DFT results

crystal & case & functional & remark & infrared intensity (per cell, field normal to the surface) [km/mol] \\
\hline
α-quartz SiO2(10-10) with 7.6 vicinal silanols per nm² & band of the O-H stretch of hydrogen-bonded OH bonded to Si (5 modes per cell), 1.3 nm² cell & DFT-PBEsol & not checked against measurements & 5.0 \\
clean Si(001)-(2×1) surface & band of the wag of H bonded to Ge and Si (mixed with the torsion of GeH2 bonded to Ge; one mode per cell) at the reacting site after the step Ge2H6(g) → Ge2H5* + H* (at neighbouring atoms of two dimers in one row (bare Si and bare Si)), 2.4 nm² cell & rev-vdW-DF2 & not checked against measurements; the product may have lower forms & 0.8 \\